At the DFT-r2SCAN level, the 193Ir Mössbauer spectrum of Mg<sub>2</sub>Ir<sub>2</sub>Ge [Immm] shows a quadrupole splitting (QS) at the Ir site of -5.63 mm/s, a principal component of the electric field gradient at the iridium site of -36.5 ×10²¹ V/m² and a (V<sub>xx</sub> − V<sub>yy</sub>)/V<sub>zz</sub> at the Ir site of 0.07.